| crystal | space group | case | method | result |
|---|---|---|---|---|
| GaAsSiTe | P3m1, No. 156 | - | HSE06+D3(BJ) | calculated lowest direct band-gap energy E_dir 0.627 eV; harmonic mean of the directional hole effective masses 0.192 m_0 |
| hexagonal gallium monotelluride | - | +3.6% shear deformation between [11-20] and [1-100] | rVV10 | min. optical phonon freq. at Γ (imag. as negative) 16.10 cm⁻¹ |
| CoNiO3 | R-3, No. 148 | - | PBEsol+SOC | density of electronic states g(E) within roughly 0.2 eV on either side of the Fermi level 0.446 states/eV per atom; largest atomic spin magnetic moment 0.790 Bohr magnetons; max. abs. orbital moment on a single atom 0.057 Bohr magnetons |
| PdNi | Pm-3m, No. 221 | - | DFT-PBEsol | net spin moment 0.47 μB/atom |
| BaLa2SnO6 | R3 | +1.5% uniaxial strain along [0001] | DFT-r2SCAN | calculated lowest direct band-gap energy E_dir 4.011 eV |
| Mg4S2SeTe | I-42m | - | DFT-HSE06 | calculated lowest direct band-gap energy E_dir 3.181 eV |
| RhCu2 | P-62m, No. 189 | - | DFT (LDA) | net spin moment 0.00 μB/atom |
| TaPSe | Immm, No. 71 | - | DFT-HSE06 | volume 17.2 Å3/atom |